{"formula": "Sc5Ga3", "sg": "I4/mcm", "xc": "r2SCAN+rVV10", "remark": "the magnetic order is undecided", "largest atom-resolved magnetic moment [μ_B]": 0.08, "saturation magnetisation μ_0M_s [T]": 0.05, "unsigned degree of spin polarisation at E_F [%]": 1, "FM stabilisation energy against the most favourable competing order [meV per magnetic atom]": 1.3}
{"formula": "ordered Mg0.25Hg0.75Te", "sg": "P-43m", "case": "(110) surface", "xc": "HSE06, as a correction to r2SCAN+rVV10", "HSE06 ionisation potential (IP) [eV]": 5.53, "EA (HSE06) [eV]": 4.76}
{"formula": "Ca7PdF16", "sg": "R-3m", "case": "(10-11) surface", "xc": "DFT-r2SCAN", "surface energy [J m-2]": 0.51}
{"formula": "Pb2SnO4", "sg": "P42/mbc", "xc": "DFT-r2SCAN", "ρ_calc [g cm⁻³]": 8.04, "decomposition energy (negative if stable) [meV atom⁻¹]": -25, "atomization energy per atom [eV/atom]": 4.40}
{"formula": "Al2HfO5", "sg": "Cmcm", "case": "Fe on Al's site", "xc": "r2SCAN, against HSE06's band edges", "donor energy level below the bottom of the conduction band [eV]": 4.71, "acceptor energy level E_A measured from the top of the valence band [eV]": 3.90, "energy separation between the deepest defect level and the nearest band edge [eV]": 2.92}
{"formula": "La6MoO12", "sg": "R-3", "xc": "r2SCAN, of the electrons alone, at long wavelengths", "optical birefringence": 0.071, "refractive index (RI)": 2.140}
{"formula": "Rb3Y(BO3)2", "sg": "P-3m1", "xc": "DFT-r2SCAN", "magnetic moment per atom [μB/atom]": 0.00}
{"formula": "AuV47N24", "sg": "Cm", "xc": "DFT-r2SCAN", "formation energy [eV/atom]": -1.03}